* monoclinic Ca1 Sb3 [C2/m]: optB88-vdW N(E) within ~0.4 eV of E_F 0.213 states/eV per atom
* hexagonal Ag1 Au2 Mg3 Y3 [P-62m]: HSE06 N(E) within ~0.4 eV of E_F 0.656 states/eV per atom